First-principles data

We ran DD-r2SCANH on Si substituting for N (next to 3 Ga and 3 In) in ScInGaN3 (space group P-3m1) (1 in 24) and found that its calculated E$_{gap}$ (HOMO-LUMO) is 0.000 eV and its largest on-site spin moment is 0.181 Bohr magnetons.

When Sb substituting for Si in Nb5Si3 (space group P63/mcm) (1 in 12) is calculated with r2SCAN+SOC, the energy of substitution is 1.42 eV.

We ran vdW-DF2 on CuZnBi (space group Cmcm) and found that its D(E) averaged from about 0.2 eV below to about 0.2 eV above E$_F$ is 0.335 states/eV per atom.

We ran MACE-MPA-0 (machine-learned potential) on the (11-20) face of HfAuIn (space group P-6m2) (t$_{film}$ = 4.7 Å) and found that its surface energy per unit area is 0.82 J m⁻².

We ran SCAN0 on neutral Te on the Se site (site 1 of 3) in Cd$_4$Hg$_2$Se$_3$Te$_3$ (space group P3m1) (simulation box of 36 atoms) and found that its calculated largest gap near E$_F$ is 1.129 eV and its calculated E$_{gap}$ (HOMO-LUMO) is 1.129 eV.

When YSc$_3$Te$_8$ (space group C2) is calculated with DFT (PBEsol), the volume per atom is 26.8 Å3/atom.

When a neutral S-on-Se antisite in TiMo3S6Se2 (space group Pmm2) (24-atom cell) is calculated with r2SCAN+D3(BJ), the D(E) averaged from about 0.4 eV below to about 0.4 eV above E$_F$ is 0.316 states/eV per atom.

When CaMnF$_6$ (space group R-3) is calculated with r2SCAN meta-GGA, the unit cell dimension a is 5.193 Å and the unit cell dimension c is 14.21 Å. When it is measured, a = 5.21, c = 14.13 Å (LiSbF6 type).

We ran DFT (PBEsol) on a substitutional Ir impurity at the Ti site in orthorhombic perovskite barium titanate (site fraction 1/6) and found that its unit cell dimension a is 3.972 Å, its b lattice parameter is 5.616 Å, its unit cell dimension c is 5.619 Å, its mean distance between the dopant and its 6 nearest neighbours is 2.002 Å and its atomic volume change ΔΩ/Ω$_0$ is -1.210 %.

We ran PET-OMat-S (machine-learned potential) on Sb substituting for Te (next to 4 Hg) in MgCd2Hg2Te5 (space group F222) (1 in 15) and found that its energy of substitution is 0.79 eV.

We ran r2SCAN meta-GGA on a neutral K vacancy defect (site 2 of 2) in K$_2$NaSbO$_4$ (space group I-4) (simulation box of 32 atoms) and found that its mean radial displacement of the defect's first coordination shell (positive outward) is 0.121 Å and its maximum host-atom displacement is 0.470 Å.

When P substituting for O (next to 3 Ga and 1 Ni) in NiGa2O4 (space group Imma) (1 in 16) is calculated with HSE06 hybrid DFT (remark: not the ground state; doubtful: it includes the strain energy of another functional's geometry), the energy of substitution is 6.38 eV.

When a substitutional Ni impurity at the Si site in C-type lutetium pyrosilicate (site fraction 1/6) is calculated with DFT (PBEsol), the total spin magnetic moment of the cell is 4 Bohr magnetons and the largest on-site spin moment is 1.988 Bohr magnetons.

We ran r2SCAN meta-GGA on KRhSe2 (space group R-3m) and found that its unit cell dimension a is 3.854 Å and its unit cell dimension c is 21.34 Å.

We ran HSE06 hybrid DFT on HfSe (space group I41md) and found that its calculated E$_g$ (direct) is 0.266 eV.

We ran MS-PBEl on a neutral H interstitial in CuAlF$_6$ (space group R-3) (simulation box of 32 atoms) and found that its total spin magnetic moment of the cell is 7 Bohr magnetons and its largest on-site spin moment is 1.201 Bohr magnetons.